| compound | space group | case | method | remark | result |
|---|---|---|---|---|---|
| monoclinic Cu₂ZnSnSeTe₃ | Cm, monoclinic | - | DFT-PBEsol | - | wavenumber of the lowest-lying optical phonon at the Brillouin zone centre (negative if imaginary) 49.88 1/cm |
| monoclinic IrRh₂Co₄ | C2/m, monoclinic | - | DFT-PBEsol | - | bulk modulus 243 GPa |
| orthorhombic tricopper silicide | Pmmn, orthorhombic | Ag_Cu (site 1 of 2), on 1 of 24 sublattice sites | optB86b-vdW | - | DOS near E_F (about ±0.4 eV) 0.261 states/eV per atom |
| hexagonal Hf₂Mn₃Fe (10-10) surface | P6₃/mmc, hexagonal | 4.2-Å-thick slab | DFT (r2SCAN) | - | mean nearest-neighbor separation 2.608 angstrom; slab thickness d between the centres of the outermost atoms 3.321 angstrom; shortest nearest-neighbor distance 2.518 angstrom |
| tetragonal BaIn₂Te₄ (100) surface | I422, tetragonal | 16.9-Å-thick slab | HLE17 | - | computed minimum direct band gap 1.519 eV |
| tetragonal CaScGa | P4/nmm, tetragonal | neutral Vac_Ca, 24-atom supercell, elemental reference states | DFT (r2SCAN) | - | formation enthalpy 2.7 eV |
| monoclinic Sr₄RhPt (001) surface | C2/c, monoclinic | 8.3-Å-thick slab | SevenNet-l3i5 (machine-learned potential) | - | E_surf 0.3 J/m2 |
| cubic Ti₆Sn₂O (111) surface | Fm-3m, cubic | 4.8-Å-thick slab | DFT (LDA) | - | E_vac − E_F 4.2 eV |
| Y6AuAg5 | P2/m | (001) surface, 22.8 Å film | hybrid DFT (HSE06) | doubtful: it includes the strain energy of another functional's geometry | E_surf 1.1 J/m2 |
| Mn2As2O7 | C2/m | (110) surface, 10.4 Å film | HSE12 | not the ground state | E_vac − E_VBM 7.5 eV |
| monoclinic In₂GaAl₄P₇ | Cm, monoclinic | neutral Vac_In (site 1 of 2), cell size N_atoms = 28 | DFT (LDA) | - | maximum local spin moment 0.400 Bohr magnetons |
| rhombohedral La₂PtSe | R-3m, rhombohedral | Cl_Se, on 1 of 7 sublattice sites | hybrid DFT (HSE06) | - | energy of substitution 0.4 eV |
| cubic PtSbS | P2₁3, cubic | neutral S_Pt, cell size N_atoms = 24 | DFT (r2SCAN) | - | average outward displacement of the defect's nearest neighbors 0.161 angstrom; largest atomic shift in the host crystal 0.171 angstrom |
| hexagonal Zr₆GaBi₂ (10-10) surface | P-62m, hexagonal | 13.3-Å-thick slab | DFT-PBEsol | - | E_surf 1.5 J/m2 |
| hexagonal TiMo₃C₂N₂ | P-6m2, hexagonal | neutral Vac_Mo (next to 6 N), 32-atom supercell, elemental reference states | DFT-PBEsol | - | formation enthalpy 3.9 eV |
| trigonal TaAlSi (0001) surface | P3₂12, trigonal | 13.5-Å-thick slab | rev-vdW-DF2 | - | E_vac − E_F 4.1 eV |
| hexagonal PdWP₂ | P6₃/mmc, hexagonal | Bi_P, on 1 of 16 sublattice sites | optB88-vdW | - | DOS near E_F (about ±0.4 eV) 0.338 states/eV per atom |
| ZrPd5In4 | P4/mmm | (110) surface, 4.7 Å film | PET-OMat-S (machine-learned potential) | - | E_surf 0.8 J/m2 |
| orthorhombic Ba₂Ag₄SnGe₃ | Amm2, orthorhombic | - | PET-MAD-S 1.6 (machine-learned potential) | - | cell volume per atom 24 Å3/atom |
| orthorhombic Zn₂CdS₃ (110) surface | Cmc2₁, orthorhombic | 11.7-Å-thick slab | DFT-PBEsol | - | computed bandgap energy 2.1 eV |
| trigonal Rh₂NiZn₃ | P-3m1, trigonal | - | MACE-MPA-0 (machine-learned potential) | - | arithmetic mean of the Voigt and Reuss shear moduli 56.92 GPa; polycrystalline Young's modulus (Hill) 152.4 GPa; single-crystal elastic constant C11 263.5 GPa; single-crystal elastic constant C12 116.4 GPa; single-crystal elastic constant C13 92.97 GPa; single-crystal elastic constant C33 287.9 GPa |
| 4H-niobium diselenide | P-6m2, hexagonal | Sn_Nb (site 1 of 3), on 1 of 16 sublattice sites | HSE06+D3(BJ) | doubtful: the cells may differ in a second way, such as a distortion that only some of them made, so their differences needn't come from the stated change | energy of substitution 3.5 eV |
| hexagonal Co₂AgAl (11-20) surface | P-6m2, hexagonal | 6.7-Å-thick slab | PET-OMat-S (machine-learned potential) | - | E_surf 1.3 J/m2 |
| monoclinic ordered Sn₁.₅Si₃.₅C | Cm, monoclinic | - | DFT (r2SCAN) | - | DOS near E_F (about ±0.4 eV) 0.232 states/eV per atom |
| trigonal Sc₃RhIn₃Sn₂ | P31m, trigonal | neutral Vac_Sn, cell size N_atoms = 27 | r2SCAN+rVV10 | - | DOS near E_F (about ±0.4 eV) 0.450 states/eV per atom |
| trigonal NbWSi₂C₄ | P3m1, trigonal | neutral Vac_W, 32-atom supercell, elemental reference states | hybrid DFT (HSE06) | doubtful: it includes the strain energy of another functional's geometry | formation enthalpy 1.9 eV |
| rhombohedral Y₂PtTe (11-20) surface | R3m, rhombohedral | 8.3-Å-thick slab | DFT (r2SCAN) | - | mean nearest-neighbor separation 2.815 angstrom; slab thickness d between the centres of the outermost atoms 6.703 angstrom; shortest nearest-neighbor distance 2.695 angstrom |
| monoclinic ordered In₀.₅Ga₀.₅Se | C2/m, monoclinic | atomically thin sheet, 1-layer | HSE12 | - | EA 3.7 eV |
| hexagonal Nb₃MoN₄ | P-6m2, hexagonal | neutral Vac_Mo, 32-atom supercell, elemental reference states | DFT (r2SCAN) | - | formation enthalpy -0.4 eV |
| rhombohedral ScInS₂ (11-20) surface | R-3m, rhombohedral | 5.5-Å-thick slab | hybrid DFT (HSE06) | - | E_vac − E_VBM 4.6 eV |
| monoclinic Hf₂TiMoSi₂ | P2₁/m, monoclinic | - | hybrid DFT (HSE06) | - | DOS near E_F (about ±0.4 eV) 0.487 states/eV per atom |
| trigonal CaSn₂Te₃ | P-3m1, trigonal | - | WC | - | average electron effective mass 0.15 m₀ |